Simulation summary

* bare monoclinic HfO$_2$(-111) substrate, ordered monolayer of the alcohol C18H38O (R-OH → RO* + H*, R = octadecyl, H* on a surface anion), 2.29 molecules per nm², 1 per cell: rev-vdW-DF2 (remark: this kind of calculation missed its lab check) height of the monolayer's topmost atom above that of the uncoated surface, excluding hydrogen atoms 10.7 Å
* bare Mo(110), ordered monolayer of the phosphonic acid C4H11O3P (R-PO(OH)2 → RPO3* + H2, R = butyl), 4.77 molecules per nm², 1 per cell: rev-vdW-DF2 (remark: this kind of calculation missed its lab check) height of the monolayer's topmost atom above that of the uncoated surface, excluding hydrogen atoms 7.2 Å
* clean copper (111) surface, ordered monolayer of the phosphonic acid C8H19O3P (R-PO(OH)2 → RPO3* + H2, R = octyl), 3.64 molecules per nm², 1 per cell: rev-vdW-DF2 (remark: this kind of calculation missed its lab check) height of the monolayer's topmost atom above that of the uncoated surface, excluding hydrogen atoms 9.5 Å
* pristine anatase TiO$_2$(101), ordered monolayer of the sulfonic acid C4H10O3S (R-SO3H → RSO3* + H*, R = butyl, H* on a surface anion), 5.17 molecules per nm², 2 per cell: rev-vdW-DF2 (remark: this kind of calculation missed its lab check) height of the monolayer's topmost atom above that of the uncoated surface, excluding hydrogen atoms 7.5 Å
* bare monoclinic ZrO$_2$(-111) substrate, ordered monolayer of the thiol C18H38S (R-SH → RS* + H*, R = octadecyl, H* on a surface anion), 4.51 molecules per nm², 2 per cell: rev-vdW-DF2 (remark: this kind of calculation missed its lab check; protons moved, so the layer isn't quite the equation's product) height of the monolayer's topmost atom above that of the uncoated surface, excluding hydrogen atoms 18.9 Å
* β-Si3N4(0001) with 6.0 OH and 6.0 NH per nm², ordered monolayer of the silanetriol C11H26O4Si (O-H* + R-Si(OH)3 → O-Si(OH)2R* + H2O, R = 11-hydroxyundecyl), 2 molecules per nm², 1 per cell: rev-vdW-DF2 (remark: this kind of calculation missed its lab check; the silanes aren't cross-linked) height of the monolayer's topmost atom above that of the uncoated surface, excluding hydrogen atoms 7.1 Å
* clean gold (111) surface, ordered monolayer of the thiol C6HF5S (R-SH → RS* + ½ H2, R = pentafluorophenyl), 3.43 molecules per nm², 2 per cell: rev-vdW-DF2 (remark: this kind of calculation missed its lab check; without the metal adatoms that real thiolates bind; without the herringbone reconstruction) height of the monolayer's topmost atom above that of the uncoated surface, excluding hydrogen atoms 6.4 Å
* clean tungsten (110) surface, ordered monolayer of the carboxylic acid C12H24O3 (R-COOH → RCOO* + ½ H2, R = 11-hydroxyundecyl), 4.72 molecules per nm², 1 per cell: rev-vdW-DF2 (remark: this kind of calculation missed its lab check) height of the monolayer's topmost atom above that of the uncoated surface, excluding hydrogen atoms 15.3 Å
* bare (0001) surface of α-Al$_2$O$_3$, ordered monolayer of the thiol C12H10S (R-SH → RS* + H*, R = biphenyl-4-yl, H* on a surface anion), 3.41 molecules per nm², 2 per cell: rev-vdW-DF2 (remark: this kind of calculation missed its lab check) height of the monolayer's topmost atom above that of the uncoated surface, excluding hydrogen atoms 8.5 Å
* hydroxylated α-quartz SiO$_2$(0001) (9.7 geminal silanols/nm²), ordered monolayer of the aminosilane C14H16F17NSi (O-H* + R-SiMe2(NMe2) → O-SiMe2R* + HNMe2, R = 1H,1H,2H,2H-perfluorodecyl), 2.44 molecules per nm², 2 per cell: rev-vdW-DF2 (remark: this kind of calculation missed its lab check) height of the monolayer's topmost atom above that of the uncoated surface, excluding hydrogen atoms 11.7 Å
* bare monoclinic WO$_3$(001) substrate, ordered monolayer of the phosphonic acid C10H6F17O3P (R-PO(OH)2 → RPO3H* + H*, R = 1H,1H,2H,2H-perfluorodecyl, H* on a surface anion), 1.84 molecules per nm², 1 per cell: rev-vdW-DF2 (remark: this kind of calculation missed its lab check; protons moved, so the layer isn't quite the equation's product) height of the monolayer's topmost atom above that of the uncoated surface, excluding hydrogen atoms 7.8 Å
* bare Co(0001), ordered monolayer of the thiol C12H23F3S (R-SH → RS* + ½ H2, R = 12,12,12-trifluorododecyl), 4.76 molecules per nm², 1 per cell: rev-vdW-DF2 (remark: this kind of calculation missed its lab check) height of the monolayer's topmost atom above that of the uncoated surface, excluding hydrogen atoms 15.9 Å
* bare TiN(100), ordered monolayer of the thiol C12H10S (R-SH → RS* + ½ H2, R = biphenyl-4-yl), 4.48 molecules per nm², 2 per cell: rev-vdW-DF2 (remark: this kind of calculation missed its lab check) height of the monolayer's topmost atom above that of the uncoated surface, excluding hydrogen atoms 9.7 Å
* adsorbate-free AlN(10-10), ordered monolayer of the thiol C12H26S (R-SH → RS* + H*, R = dodecyl, H* on a surface anion), 4.32 molecules per nm², 2 per cell: rev-vdW-DF2 (remark: this kind of calculation missed its lab check) height of the monolayer's topmost atom above that of the uncoated surface, excluding hydrogen atoms 13.5 Å
* adsorbate-free GaN(10-10), ordered monolayer of the thiol C12H26S (R-SH → RS* + H*, R = dodecyl, H* on a surface anion), 2.43 molecules per nm², 2 per cell: rev-vdW-DF2 (remark: this kind of calculation missed its lab check) height of the monolayer's topmost atom above that of the uncoated surface, excluding hydrogen atoms 8.9 Å
* H-passivated Ge(100)-2×1 surface with H–Ge–Ge–H dimers, ordered monolayer of the alkene C20H40 (Ge-H* + R-CH=CH2 → Ge-CH2CH2R*, R = octadecyl), 3.13 molecules per nm², 1 per cell: rev-vdW-DF2 (remark: this kind of calculation missed its lab check) height of the monolayer's topmost atom above that of the uncoated surface, excluding hydrogen atoms 14.4 Å
* clean ruthenium (0001) surface, ordered monolayer of the carboxylic acid C13H23F3O2 (R-COOH → RCOO* + ½ H2, R = 12,12,12-trifluorododecyl), 4.54 molecules per nm², 2 per cell: rev-vdW-DF2 (remark: this kind of calculation missed its lab check) height of the monolayer's topmost atom above that of the uncoated surface, excluding hydrogen atoms 15.9 Å
* clean tantalum (110) surface, ordered monolayer of the carboxylic acid C13H26O2 (R-COOH → RCOO* + ½ H2, R = dodecyl), 4.35 molecules per nm², 1 per cell: rev-vdW-DF2 (remark: this kind of calculation missed its lab check; a carboxylate has bent over, and binds through its carbon too) height of the monolayer's topmost atom above that of the uncoated surface, excluding hydrogen atoms 14.8 Å
* clean platinum (111) surface, ordered monolayer of the thiol C8H18S (R-SH → RS* + ½ H2, R = octyl), 4.28 molecules per nm², 2 per cell: rev-vdW-DF2 (remark: this kind of calculation missed its lab check) height of the monolayer's topmost atom above that of the uncoated surface, excluding hydrogen atoms 9.8 Å
* hydrogen-terminated silicon (111) surface with a single hydrogen atom on every outermost silicon atom, ordered monolayer of the alkene C10H20 (Si-H* + R-CH=CH2 → Si-CH2CH2R*, R = octyl), 3.13 molecules per nm², 2 per cell: rev-vdW-DF2 (remark: this kind of calculation missed its lab check) height of the monolayer's topmost atom above that of the uncoated surface, excluding hydrogen atoms 8.6 Å